| Formula | Space group | Theory | Result |
|---|---|---|---|
| rhombohedral zirconium tantalum nitride ZrTaN3 | No. 161 | DFT-r2SCAN | atomic volume 12.1 Å³ per atom |
| monoclinic HSi2O3F | No. 5 | DFT-HSE06 | computed min. direct gap 8.23 eV |